HSE06 hybrid DFT run on Mg3BeSe2Te2 (R3m) finished: density = 3.797 g/cm³, mean distance to the nearest neighbour = 2.536 Å, lattice constant a = 4.225 Å, lattice constant c = 42.03 Å, mean distance from the Be site to its 4 nearest neighbours = 2.521 Å
r2SCAN meta-GGA run on ordered CsI2.5Cl0.5 (R-3m) finished: density = 4.161 g/cm³, mean distance to the nearest neighbour = 3.056 Å, lattice constant a = 6.945 Å, lattice constant c = 26.82 Å, mean distance from Cl to its nearest neighbour = 2.660 Å, mean distance from I to its nearest neighbour = 2.821 Å
r2SCAN+rVV10 run on BaSrGe4P4 (P2/m) finished: density = 4.701 g/cm³, mean distance to the nearest neighbour = 2.631 Å, lattice constant a = 6.750 Å, lattice constant b = 3.904 Å, lattice constant c = 8.858 Å, β of the conventional cell = 104.6 °
r2SCAN meta-GGA run on InGaBP3 (Imm2) finished: density = 4.258 g/cm³, mean distance to the nearest neighbour = 2.244 Å, lattice constant a = 3.684 Å, lattice constant b = 3.685 Å, lattice constant c = 16.56 Å, mean distance from the P site to its first shell of neighbours = 2.274 Å
r2SCAN meta-GGA run on ZnCd3Se2Te2 (Cmm2) finished: density = 5.599 g/cm³, mean distance to the nearest neighbour = 2.606 Å, lattice constant a = 8.793 Å, lattice constant b = 8.861 Å, lattice constant c = 6.211 Å, mean distance from the Zn site to its 4 nearest neighbours = 2.575 Å
DFT (PBEsol) run on KHgBiF6 (P-6) finished: density = 7.387 g/cm³, mean distance to the nearest neighbour = 2.408 Å, lattice constant a = 6.431 Å, lattice constant c = 3.531 Å, mean distance from the K site to its 6 nearest neighbours = 2.693 Å
HSE06 hybrid DFT run on KRbSr2Bi2 (P4mm) finished: density = 4.200 g/cm³, mean distance to the nearest neighbour = 3.463 Å, mean distance from Rb to its nearest neighbour = 3.661 Å, mean distance from K to its nearest neighbour = 3.605 Å
r2SCAN+rVV10 run on AgBO2 (C2/c) finished: density = 5.220 g/cm³, mean distance to the nearest neighbour = 1.649 Å, lattice constant a = 6.251 Å, lattice constant b = 8.130 Å, lattice constant c = 4.037 Å, β of the conventional cell = 110.8 °
r2SCAN meta-GGA run on Hf2Zr2N3 (I4/mmm) finished: density = 10.18 g/cm³, mean distance to the nearest neighbour = 2.231 Å, lattice constant a = 4.528 Å, lattice constant c = 9.254 Å, mean distance from the Zr site to its 4 nearest neighbours = 2.289 Å
r2SCAN meta-GGA run on MnPbAl2 (I4/mmm) finished: density = 6.920 g/cm³, mean distance to the nearest neighbour = 2.886 Å, lattice constant a = 4.081 Å, lattice constant c = 9.108 Å, mean distance from the Pb site to its 12 nearest neighbours = 3.000 Å
DFT (PBEsol) run on In3AlP2Sb2 (P3m1) finished: density = 4.939 g/cm³, mean distance to the nearest neighbour = 2.555 Å, lattice constant a = 4.304 Å, lattice constant c = 14.19 Å, mean distance from the In site to its 4 nearest neighbours = 2.668 Å
HSE06 hybrid DFT run on Sr2BN2H (R-3m) finished: density = 3.182 g/cm³, mean distance to the nearest neighbour = 1.985 Å, lattice constant a = 4.034 Å, lattice constant c = 23.89 Å, mean distance from the Sr site to its 3 nearest neighbours = 2.485 Å
HSE06 hybrid DFT run on Y3Sc2InN6 (P2/m) finished: density = 5.822 g/cm³, mean distance to the nearest neighbour = 2.319 Å, lattice constant a = 5.787 Å, lattice constant b = 3.348 Å, lattice constant c = 8.177 Å, β of the conventional cell = 90.12 °
r2SCAN meta-GGA run on Pd2AuCu3 (P4/mmm) finished: density = 12.21 g/cm³, mean distance to the nearest neighbour = 2.594 Å, lattice constant a = 3.046 Å, lattice constant c = 8.804 Å, mean distance from the Au site to its 8 nearest neighbours = 2.645 Å
r2SCAN meta-GGA run on Zr3IrZnNiAl3 (P-6) finished: density = 7.349 g/cm³, mean distance to the nearest neighbour = 2.611 Å, lattice constant a = 6.730 Å, lattice constant c = 3.864 Å, mean distance from the Zn site to its 9 nearest neighbours = 2.769 Å
r2SCAN meta-GGA run on Cu2CdTiS4 (I-42m) finished: density = 4.297 g/cm³, mean distance to the nearest neighbour = 2.325 Å, lattice constant a = 5.504 Å, lattice constant c = 10.60 Å, mean distance from the Ti site to its 4 nearest neighbours = 2.291 Å